Measurements on bulk ZnS (β, F-43m) find a band gap of 3.66 eV. We ran HSE06@PBE on the (1 1 0) surface plane of zinc-blende ZnS (slab thickness = 15.4 Å) and found that its calculated VBM–CBM gap is 3.34 eV. When the (1 1 1) surface plane of L12 hafnium trialuminide (Pm-3m) (slab thickness = 21.1 Å) is calculated with PBE, the density of states within about 0.2 eV of the Fermi energy is 0.401 states/eV per atom. We ran SevenNet-0 (machine-learned potential) on yttrium at the strontium position (YSr) in strontium titanium trioxide (SrTiO3) (P4/mmm) (1-in-6 doping, with +1% equibiaxial strain parallel to (001)) and found that its substitution energy is -0.38 eV. When the (0 1 0) surface plane of orthorhombic zinc monoantimonide (slab thickness = 7.8 Å) is calculated with HSE06@PBE, the conduction band minimum below the vacuum level is 4.24 eV. We ran LDA on zirconium silicon sulfide (ZrSiS) (Cmme) (with +1.6% equibiaxial strain applied parallel to (110)) and found that its calculated energy gap between occupied and unoccupied states is 0.000 eV. We ran PBEsol on a neutral tin antisite on the indium site (SnIn) in Nb6InSn (Pm-3) (32-site supercell) (remark: doubtful) and found that its density of states within about 0.4 eV of the Fermi energy is 1.167 states/eV per atom. When Au2AgSn (P-6m2) is calculated with PBEsol+D3(BJ), the density of states within about 0.2 eV of the Fermi energy is 0.477 states/eV per atom. We ran r2SCAN on Na6ZnGe2 (C2/m) and found that its lattice constant a is 9.664 Å, its lattice parameter b is 5.187 Å, its lattice parameter c is 8.985 Å, its ρ is 2.611 g cm⁻³, its ⟨dNN⟩ is 2.814 Å and its lattice angle β of the conventional cell is 100.1 degrees. We ran r²SCAN+rVV10 on a neutral S vacancy (site 4 of 4) in W3MoS8 (Pmm2) (24-atom cell) and found that its mean outward NN displacement Δr around the defect is -0.031 Å and its largest displacement of a host atom is 0.039 Å. We ran r2SCAN on Te substituting for As in wurtzite AlAs (P63mc) (1 in 24) and found that its lattice constant a is 4.036 Å, its lattice parameter c is 6.564 Å, its ⟨d⟩ from the doped site to its 4 NNs is 2.694 Å and its relative variation of the volume per atom is 1.185 %. We ran optB88-vdW on a two-dimensional crystal of niobium(IV) selenide (NbSe2) (P6_3/mmc) (1 monolayer) (remark: doubtful: it includes the strain energy of another functional's geometry) and found that its enthalpy of formation is -0.75 eV atom⁻¹. We ran HSE06 on the (110) surface of Ba2S3 (I41md) (4.3 Å film) and found that its calculated VBM–CBM gap is 2.74 eV. When the (11-20) surface plane of CuPt-ordered In0.5Ga0.5Sb (slab thickness = 8.9 Å) is calculated with PBEsol, the specific surface energy is 0.46 J/m^2. We ran PBE on Li2HCl (R-3m) and found that its conduction-band effective mass is 0.45 m_0. We ran PBEsol on a neutral phosphorus vacancy (VP) in InGaPSb (P3m1) (36-atom supercell, referenced to the pure elements) (remark: doubtful: it includes the strain energy of another functional's geometry) and found that its E_f is 0.73 eV. We ran PBEsol on hafnium at the yttrium position (HfY) (site 1 of 2) in Y2Sc2AlN5 (R3m) (1 of 6 replaced) and found that its lattice constant a is 3.214 Å, its lattice parameter c is 39.07 Å, its ⟨d⟩ from the doped site to its 6 NNs is 2.223 Å and its relative variation of the volume per atom is -1.530 %. When the (11-20) surface plane of sodium metaniobate (NaNbO3) (R3c) (slab thickness = 8.1 Å) is calculated with PET-OMat-S (machine-learned potential), the specific surface energy is 0.82 J/m^2. We ran r2SCAN on Al3AsSb2 (Imm2) and found that its calculated minimum direct energy gap is 1.433 eV. We ran r²SCAN+rVV10 on a sheet of MgPbO2 (P4mm) (2 layers) and found that its conduction band minimum below the vacuum level is 1.96 eV. When a two-dimensional crystal of InPN2 (P3m1) (1 monolayer) is calculated with PBE+D3(BJ) (remark: doubtful), the work function φ is 4.16 eV. When the (1 0 0) surface plane of OsRuAl4 (C2/m) (slab thickness = 4.2 Å) is calculated with PET-MAD-S 1.6+D3(BJ) (machine-learned potential), the specific surface energy is 2.07 J/m^2. When a neutral zinc vacancy (VZn) (site 2 of 4) in ordered Mg0.2Zn0.8O (R3m) (30-site supercell) is calculated with PBEsol, the mean outward NN displacement Δr around the defect is 0.210 Å and the largest displacement of a host atom is 0.228 Å. When Cu (Fm-3m) is measured, the work function is 4.4 eV (solid, thermionic emission). We ran PBE on the (0001) surface of hcp Cu (P63/mmc) (10.6 Å film) and found that its work function φ is 4.74 eV. We ran PBEsol on the (10-10) surface plane of Na3As-type trilithium phosphide (slab thickness = 10.9 Å) and found that its IP is 3.81 eV.